Calculated properties

With r2SCAN+rVV10, we obtain for a freestanding (110)-oriented rutile TiO2 (P42/mnm) film 6 cation layers thick (2×1 cell, bare, Ta–N codoped (1 Ta for Ti, 1 N for O) per 38 Å² cell, dopants in the second cation layer) (remark: not checked against measurements) a solution energy (taking up monoclinic TaON and giving off rutile TiO2) of 0.533 eV per Ta and a doping-induced shift of the dopant-side vacuum level relative to the far-side vacuum level of 0.11 eV.
Calculations on an m-Hf0.5Zr0.5O2 (-111) slab in vacuum (P21/c, 6 cation layers) (Hf and Zr in alternate planes, bare, doped with 1 Ta for Hf and 1 N for O per 44 Å² cell, dopants in the second cation layer) with r2SCAN+rVV10 (remark: not checked against measurements) yield a solution energy, taking up monoclinic TaON and giving off monoclinic HfO2 of 0.311 eV per Ta and a doping-induced shift of the dopant-side vacuum level relative to the far-side vacuum level of 0.10 eV.
With r2SCAN on r2SCAN+rVV10 geometries, we obtain for an m-ZrO2 (-111) slab in vacuum (P21/c, 6 cation layers) (bare, doped with 1 Ta for Zr and 1 N for O per 44 Å² cell, dopants in the middle layers) (remark: not checked against measurements) a solution energy, taking up monoclinic TaON and giving off monoclinic ZrO2 of 0.484 eV per Ta and a magnitude of the doping-induced change in the vacuum-level step of 0.12 eV.